Calculated properties

crystal	space group	method	remark	result
Cs4KCuO2Se	P4/mmm	PBEsol	doubtful	harmonic mean of the directional hole effective masses 2.013 m_0
AgCuZnSiTe4	I-4, #82	HISS	-	harmonic mean of the directional hole effective masses 0.267 m_0; GH 23.01 GPa; isotropic Young's modulus in the Voigt–Reuss–Hill (VRH) scheme 59.98 GPa; elastic modulus C11 70.52 GPa; elastic modulus C12 38.06 GPa; elastic modulus C13 41.94 GPa